According to HSE12, the strontium lead tin oxide Sr2PbSnO6 (#14) (under an applied pressure of 12 GPa) has a theoretical lowest direct bandgap of 3.358 eV.
According to r2SCAN, FrRbK2OI2 (#107) has a static relative permittivity of 6.5.
According to PBEsol, Pd2CuSn2 (P-3m1) has an elastic constant C33 of 202.9 GPa, an elastic constant C44 of 41.57 GPa, a Voigt-Reuss-Hill Poisson ratio ν_VRH of 0.369, a longitudinal wave velocity of the polycrystalline aggregate of 4.126 km/s, an aggregate shear-wave velocity VS of 1.877 km/s and an elastic Debye temperature θD of 239.9 K.
According to B1WC, the potassium barium manganese bromide K2BaMnBr6 (#164) has a maximum spin magnetic moment on a single atom of 4.521 μ_B.